DFT results

Q: What does MACE-MPA-0 (machine-learned potential) give for UCo2Ni2In (Imm2) (remark: without LO-TO splitting)?
A: The highest phonon wavenumber at q = 0 (without LO–TO splitting) is 277 cm⁻¹.